## CaCuSn (P4/nmm), Mn substituting for Cu, 1 in 8
r2SCAN meta-GGA results
electronic density of states near the Fermi level (within about 0.4 eV): 0.444 states/eV per atom
spin polarization P close to the Fermi level: 6.18 %
net spin magnetic moment per cell: 3.737 μB
maximum local spin moment: 4.075 μB

## TaS2, S-site As in a sheet, 1 out of 24
r2SCAN meta-GGA results
electronic density of states near the Fermi level (within about 0.4 eV): 0.425 states/eV per atom

## BaMg2InGa (I4mm)
DFT (PBEsol) results
electronic density of states near the Fermi level (within about 0.4 eV): 0.525 states/eV per atom

## LaPt3Sn (#3)
DFT (PBEsol) results
remark: doubtful: it relaxed to a cell whose proportions differ from the given one's by over 8%
electronic density of states near the Fermi level (within about 0.4 eV): 0.406 states/eV per atom